compound; case; theory; remark; result
amorphous In-Ga-Zn oxide (In:Ga:Zn = 3:1:1); "O atom (bonded to 1 In, 1 Ga and 1 Zn; 3.07 Å from the defect) at an O vacancy (charge 0; the missing O was bonded to 2 In and 1 Ga; nearest metals In at 1.6 Å, Ga at 1.7 Å, In at 2.2 Å, In at 3.1 Å and Zn at 3.5 Å)"; r2SCAN; "such values missed their lab check; a learned potential made the glass; the sign means little, as η is near 1"; "quadrupole coupling C_Q of ¹⁷O 4.15 MHz; field-gradient asymmetry η 0.95"
gas-phase dissociative electron attachment e⁻ + AsH(OiPr)2 → As(OiPr)2⁻ + H; -; PBE0-D3(BJ)//ωB97X-D3(BJ); not checked against measurements; thermochemical threshold energy at 0 K 1.86 eV
SiO2(101) surface (α-cristobalite) bearing 4.9 OH/nm² as single silanols; reaction O-H* + Mn(MeCp)(CO)3 → O-Mn(CO)3* + MeCpH (first ligand exchange), 1.63 nm² cell; rev-vdW-DF2//r²SCAN+rVV10; "r2SCAN+rVV10 missed its lab check on barriers; a higher saddle may lie on the way"; "activation barrier (from the adsorbed state) 2.15 eV; transition-state energy (relative to the separated reactants) 1.45 eV; reverse barrier (from the adsorbed products) 0.46 eV; overall barrier (largest rise from any state to a later one, desorption included) 2.48 eV"
amorphous InGaZnO4 (a-InGaZnO4); "O atom (bonded to 1 In and 2 Ga; 2.41 Å from the defect) at an O vacancy holding one H (charge -1; as H on metal; the missing O was bonded to 2 Ga and 1 Zn; nearest metals Ga at 1.5 Å, Ga at 1.5 Å, Zn at 2.0 Å, Zn at 3.8 Å and In at 3.8 Å)"; LAK on r²SCAN geometries; "such values missed their lab check; a learned potential made the glass; metals trap two of the electrons, and in HSE06 such forms are almost never as stable as charge +1"; quadrupole coupling C_Q of ¹⁷O 6.67 MHz
2H-MoSe2 (P63/mmc) with Te on 6.25% of the Se sites (2.0×10²¹ cm⁻³); bulk layered crystal, periodic array of neutral dopants, at the undoped r2SCAN+rVV10 lattice, no spin-orbit coupling; LAK on r²SCAN+rVV10 geometries; not checked against measurements; number of free carriers per dopant in the host's bands 0.00
SiH2CH3 adsorbed on Si-terminated PtSi(011) (axes b < a < c) precovered with 4.4 PF3 per nm²; 1.58 nm² cell; RPBE//rev-vdW-DF2; "the same calculation in rev-vdW-DF2 missed its lab check on clean surfaces; the layer rearranges into a lower form than its reference; the search may have missed a lower arrangement of the layer"; "formation energy (against CH4(g), SiH4(g) and H2(g)) 1.37 eV; change in adsorption energy from the clean surface (positive if weaker) 1.60 eV"
gas-phase EI fragmentation pathway MgCl(NiPr2) + e⁻ → [MgCl]⁺ + NiPr2 + 2e⁻; -; PBE0-D3(BJ)//ωB97X-D3(BJ); not checked against measurements; thermochemical threshold energy at 0 K 10.72 eV
PtSSe (Se-Pt-S from the bottom) on SnS2 bilayer with both layers on AbC sites; sites lettered from the bottom, anions in capitals, strained to a common lattice; optB86b-vdW; "not checked against measurements; sensitive to the choice of valence shells"; interlayer spacing between the facing atomic planes 2.910 Å